First-principles data

Formula & Symmetry & System & measured & Theory & Remark & Result \\
\hline
Tl2YNaCl6(11-20) surface & R-3 & 11.3 Å thick film & - & rVV10 & - & ionization energy 7.0 eV \\
Ni8Mo(100) surface & I4/mmm & 11.2 Å thick film & - & DFT-PBEsol & doubtful: the cells may be in different spin or electronic states, so their differences needn't come from the stated change & density of states within about 0.2 eV of the Fermi energy 1.667 states/eV per atom \\
Ti5Si & Cmmm & (100) surface, 5.9 Å film & - & DFT-PBEsol & - & WF 4.0 eV \\
Mg2PtSn & P63/mmc & (0001) surface, 12.6 Å film & - & DFT (LDA) & doubtful: it includes the strain energy of another functional's geometry & surface energy γ 1.0 J m-2 \\
TlKCl4 & I41/a & - & - & HSE06+BSE & - & exciton binding energy (lowest direct state) 1.389 eV; E_opt (first bright exciton) 2.352 eV \\
Ga4NP3 & P3m1 & neutral phosphorus-on-nitrogen antisite defect, vs. pure elements, 32 atoms/cell & - & DFT (r2SCAN) & - & E_form -1.2 eV \\
Mg2LaNi9 & R-3m & neutral Ni vacancy (site 1 of 3), 36-atom cell, from the pure elements & - & DFT-PBEsol & - & E_form 1.7 eV \\
Ru6Nb2B(111) surface & Fm-3m & 18.2 Å thick film & - & DFT (r2SCAN) & - & surface energy γ 2.9 J m-2 \\
Pt3TiTa4 & Cmmm & - & - & DFT-PBEsol & - & E_f -0.5 eV atom⁻¹ \\
Ni5Ga2Sb & I4/mmm & (100) surface, 7.5 Å film & - & DFT (r2SCAN) & - & calculated E_g 0.0 eV \\
La2PtGa & P21/m & (010) surface, 6.5 Å film & - & DFT-PBEsol & - & calculated E_g 0.0 eV \\
Nb2RhAl3 & P63/mmc & - & - & DFT (r2SCAN) & - & ρ 6.652 g/cm3; mean NN distance 2.597 Å; lattice parameter a 5.198 Å; cell length c 7.887 Å; mean nearest-neighbour (NN) distance of rhodium for a coordination number of 6 2.493 Å \\
FeVSc2O6 & P21/c & - & - & DFT-PBEsol & doubtful & V/N 10 Å3/atom \\
MgHfZrZn & P4mm & (110) surface, 10.9 Å film & - & r2SCAN+SOC & - & WF 3.8 eV \\
Al4NiPt3 & P4/mmm & - & - & DFT (r2SCAN) & - & calculated E_g 0.0 eV \\
AlCuCoTi & F-43m & zinc replacing copper, 1/8 substitution & - & MACE-MPA-0 (machine-learned potential) & - & ΔE_sub 0.3 eV \\
MoP2 & Cmc21 & Pt substituting for Mo, 1 in 12 & - & DFT (r2SCAN) & - & density of states within about 0.4 eV of the Fermi energy 0.215 states/eV per atom \\
cubic strontium titanate & Pm-3m & tungsten replacing titanium, 1/8 substitution & - & WC & doubtful: it includes the strain energy of another functional's geometry & ΔE_sub 3.5 eV \\
Ga6N2P3As & P3m1 & - & - & DFT (r2SCAN) & - & lattice parameter a 3.674 Å; cell length c 18.00 Å \\
GaPdRuZr(100) surface & I-4m2 & 4.2 Å thick film & - & hybrid DFT (HSE06) & - & WF 3.9 eV \\
Mg2TaN3 & C2/c & (110) surface, 9.9 Å film & - & HSEsol & doubtful: it includes the strain energy of another functional's geometry & surface energy γ 1.6 J m-2 \\
ZrMoN2 & R-3 & - & - & DFT (r2SCAN) & - & lattice parameter a 5.153 Å; cell length c 17.40 Å \\
Cu2Ag5Co7 & P3m1 & cadmium replacing copper (site 2 of 2), dopant: Cd, 16.7% & - & DFT (r2SCAN) & - & density of states within about 0.4 eV of the Fermi energy 0.603 states/eV per atom; electron spin polarization in an energy window around E_F -55.44 %; total spin moment per cell 39.53 Bohr magnetons; largest atomic spin magnetic moment 2.043 Bohr magnetons \\
Mo2CrWZr2 & C2/m & - & - & DFT (LDA) & doubtful: it includes the strain energy of another functional's geometry & formation energy referenced to the R-3m phases of Zr2WMo3 and Zr2WCr3 9.052 meV atom⁻¹ \\
Co & P6/mmm & - & Co (P63/mmc): ordered moment 1.72 μB (for Co, 0 K, neutron diffraction) & DFT-PBEsol & - & density of states within about 0.2 eV of the Fermi energy 0.730 states/eV per atom; average band velocity magnitude at E_F 3.491 10⁵ m/s; electron spin polarization in an energy window around E_F -53.43 %; largest atomic spin magnetic moment 1.641 Bohr magnetons; spin-orbit-induced magnetic anisotropy energy (positive for an easy axis) -0.142 meV atom⁻¹; orbital magnetic moment of the most magnetic element 0.056 Bohr magnetons \\
ScYTe & P4/nmm & - & - & BLYP & - & density of states within about 0.2 eV of the Fermi energy 0.955 states/eV per atom \\
Mo3AsP2 & R32 & - & - & SCAN & - & calculated E_g 0.0 eV \\
TiTaGe & I4/mmm & neutral Ta vacancy, 30-atom cell & - & DFT-PBEsol & - & density of states within about 0.4 eV of the Fermi energy 0.692 states/eV per atom \\
SnVTi2 & - & (110)-oriented slab, thickness ≈ 12 Å, indices referred to the ordered cell, Si substituted for the outermost Sn & - & DFT (r2SCAN) & - & electron spin polarization in an energy window around E_F -29.94 %; largest atomic spin magnetic moment 2.277 Bohr magnetons \\
Al6CuTi7 & P2/m & magnesium replacing titanium (site 2 of 4), 1/14 substitution & - & r2SCAN+SOC & - & density of states within about 0.4 eV of the Fermi energy 0.811 states/eV per atom \\
Zn4CsP3 & P4/mmm & potassium replacing cesium, 1/4 substitution & - & SevenNet-l3i5 (machine-learned potential) & - & ΔE_sub 0.0 eV \\
In2Au3Sb & C2/m & - & - & v2-sregTM & doubtful & density of states within about 0.4 eV of the Fermi energy 0.384 states/eV per atom \\